Crystal, Space group, Method, ΔE_mix vs. Fd-3m C and Fd-3m Ge [meV/atom]
zinc-blende germanium carbide, F-43m, GFN1-xTB (tight binding), 1050
C7 Ge1, P-43m, DFT (PBE), 696.2